DFT results

SrEr2Se4 [Pnma]
functional: r²SCAN+rVV10
nearest-neighbour Er–Se distance: 2.77 angstrom
nearest-neighbour Sr–Se distance: 3.18 angstrom

BaPt₂S₄ [#11]
functional: DFT (r2SCAN)
⟨q_Bader⟩(Ba): 1.53 e
⟨q_Bader⟩(Pt): 0.21 e
⟨q_Bader⟩(S): -0.49 e

C₂H₇O₂N₃ [#2]
functional: r²SCAN+rVV10
avg. Bader vol. (C): 7.4 Å³
avg. Bader vol. (H): 4.2 Å³
avg. Bader vol. (O): 15.4 Å³
avg. Bader vol. (N): 10.2 Å³

IrMgNaO₄ [#74]
functional: DFT (r2SCAN)
⟨q_Bader⟩(Na): 0.88 e
⟨q_Bader⟩(Mg): 1.76 e
⟨q_Bader⟩(Ir): 2.00 e
⟨q_Bader⟩(O): -1.16 e

CuO₆PtTa [#102]
functional: r²SCAN+U
nearest-neighbour Pt–O distance: 1.95 angstrom
nearest-neighbour Ta–O distance: 1.97 angstrom
nearest-neighbour Cu–O distance: 1.98 angstrom

In₄Sn [#12]
functional: DFT (r2SCAN)
reflectivity for light of wavelength 450 nm: 87 %
reflectivity for light of wavelength 550 nm: 87 %
reflectivity for light of wavelength 633 nm: 86 %
reflectivity for light of wavelength 650 nm: 86 %

CsMo₂O₁₃P₃ [#4]
functional: r²SCAN+U
Cs 5p electron count per atom (filled states): 6.0
Cs 5p-band center vs. VBM (occupied states): -6.89 eV
Mo 4d electron count per atom (filled states): 3.5
Mo 4d-band center vs. VBM (occupied states): -4.76 eV
P 3p electron count per atom (filled states): 1.1
P 3p-band center vs. VBM (occupied states): -6.50 eV

Ba₄LiPa₃S₁₂ [#229]
functional: r²SCAN+rVV10
CBM effective mass: 10.00 m_e